Simulation summary

| compound | symmetry | system | functional | remark | result |
|---|---|---|---|---|---|
| trigonal Gd2SiI2 | #164 | - | r2SCAN+rVV10 | - | E_hull 0.0 meV atom⁻¹; cohesive energy 4.56 eV atom⁻¹; volumetric mass density 5.97 g/cm^3; formation energy E_f calculated with spin–orbit coupling (SOC) -1.286 eV atom⁻¹ |
| monoclinic Ag2Al2TeS3 | #5 | F on the Te site, at the allowed chemical potentials that minimize its formation energy | r2SCAN with HSE06 band edges | - | energy of formation for net charge +1 with the electron chemical potential at the VBM 0.21 eV; energy of formation for net charge -1 with the electron chemical potential at the VBM 4.01 eV; energy of formation for net charge -2 with the electron chemical potential at the VBM 7.03 eV; energy of formation for net charge -3 with the electron chemical potential at the VBM 9.94 eV |
| tetragonal Ba2InGa3Al4(112) surface | #115 | outermost layer GaAl, subsurface Ba2InGaAl2 | r²SCAN | - | tensile surface stress τ averaged over in-plane directions 1.3 N/m |
| monoclinic Na3Tm2InSe6 | #12 | antisite Na on the Tm sublattice | HSE | 4f levels left out | transition level (−2/0) above E_v 0.53 eV; transition level (−2/0) below E_c 1.68 eV |
| Nb3TeBr4Cl3 | P3m1 | - | r2SCAN+rVV10 | - | theoretical monolayer bandgap E_g 1.01 eV; theoretical monolayer band gap with spin-orbit coupling 1.01 eV |
| hexagonal Y10NiAl3(10-10) surface | #194 | outermost layer half a plane of Y, subsurface Y | r²SCAN | - | surface formation energy 1.1 J/m^2 |
| Sc2V2O7 | P-1 | (001) surface, ending in ScO over O, from the bulk band edges | r2SCAN+U | - | valence band maximum below the vacuum level 4.7 eV |
| AuPS4 | P-1 | (01-1) surface, ending in S over S and S, from the bulk band edges | r2SCAN+rVV10 | - | valence band maximum below the vacuum level 6.0 eV |
| 4H-SiC | - | K on the C site, 2b site (1/3, 2/3, 0.44) | r2SCAN with HSE06 band edges | further charges may be stable | number of unpaired electrons in the +2 charge state 1; number of unpaired electrons in the +1 charge state 2; number of unpaired electrons in the -1 charge state 2; number of unpaired electrons in the -2 charge state 1 |
| BeP2O6 | C2221 | (110) surface, ending in O over O, P, O and BePO | r²SCAN | - | surface formation energy 0.7 J/m^2 |
| monoclinic CoCr2Se4(100) surface | #12 | outermost layer Cr, subsurface Se | r²SCAN | - | surface formation energy 0.7 J/m^2 |
| ZnO | - | V(O) migration, ion charge: -2, path: the easiest that leads in all three directions | r2SCAN on a learned potential's paths | - | energy barrier for 3D migration 1.47 eV |
| trigonal GaSiSe3 | #162 | - | r2SCAN+rVV10 | - | nearest-neighbour Si–Si distance 2.26 Å; nearest-neighbour bond length d(Si–Se) 2.28 Å; nearest-neighbour bond length d(Ga–Se) 2.64 Å |
| tetragonal ZnIn2SnP4 | #121 | antisite Sn on the In sublattice, at the allowed chemical potentials that minimize its formation energy | r2SCAN with HSE06 band edges | - | formation energy for E_F in the middle of the band gap -0.03 eV |
| monoclinic Mg2Mn(PO4)2(011) surface | #14 | outermost layer O, subsurface Mg, O, P and O | r2SCAN+U | - | surface formation energy 0.7 J/m^2 |
| bixbyite In2O3 | - | pair made of Mo on the In site and an In-site vacancy | HSE | the host may rearrange around Mo_In–v_In(+3); shallow levels aren't counted | highest charge state in which the defect is stable 3 e |